Simulation summary

Sr2TiFeO6 (#225), +3% uniaxial deformation along [110]
functional: PBEsol
remark: doubtful
average volume per atom: 11.2 A^3/atom

Y3ScSi6N8O6 (Cm), -0.5% uniaxial strain along [100]
functional: SevenNet-0 (machine-learned potential)
strain energy E_s: 0.231 meV atom⁻¹
uniaxial stress (tension positive): -1.221 GPa

Ga4Se3S, sheet, +1% biaxial strain in its plane
functional: SCAN
ionization potential: 6.15 eV

CaGeSe3, sheet
functional: LDA
D(E) averaged from about 0.2 eV below to about 0.2 eV above E_F: 0.752 states/eV per atom

In8Te3Se3S2 (P3m1), -1.2% uniaxial strain along [1-100]
functional: HSE06@PBE
calculated band gap: 0.69 eV

antifluorite disodium selenide, -1% equibiaxial strain in (110)
functional: LDA
calculated band gap: 1.99 eV

TaSbO5 (#63), pressurized to 3 GPa
functional: PBE
average volume per atom: 18.0 A^3/atom

VMoN2 (P63/mmc)
functional: vdW-DF2
D(E) averaged from about 0.2 eV below to about 0.2 eV above E_F: 0.297 states/eV per atom

NbMoS4 (#187)
functional: LDA
N(E_F): 0.421 states/eV per atom

PbGe11 (#156)
functional: PET-OMAD-S (machine-learned potential)
remark: without LO-TO splitting
highest optical phonon frequency at Γ: 273 cm^-1

AgMgBO3 (#194)
functional: PBEsol
formation energy from the elements: -1.95 eV/atom

InAuO (P-42m), at 6 GPa
functional: PBEsol
D(E) averaged from about 0.4 eV below to about 0.4 eV above E_F: 0.221 states/eV per atom

TaNb2N3 (#8)
functional: PET-MAD-S 1.6 (machine-learned potential)
average volume per atom: 10.9 A^3/atom

ScTaS2 (P-3m1), +4.5% biaxial strain in the (11-20) plane
functional: optB86b-vdW
remark: doubtful
D(E) averaged from about 0.2 eV below to about 0.2 eV above E_F: 0.248 states/eV per atom
average Fermi velocity: 3.152 10⁵ m/s

Ga3Al3P4As2 (Pmm2), +2% uniaxial strain along [010], other dimensions held
functional: HSE06@PBE
calculated direct band gap: 1.977 eV

ordered CuIn0.5Ga0.5O2 (#58)
functional: GLLB-SC
CBM effective mass: 0.41 m_e